First-principles data

crystal & system & functional & remark & adsorption energy (negative if bound) [eV] \\
\hline
GeH4 adsorbed on TiN(111), with a full layer of O in the places of the next N, and H on one O in three & coverage 1.08 per nm², intact & vdW-DF2 & not checked against measurements; an idealized termination & -0.31 \\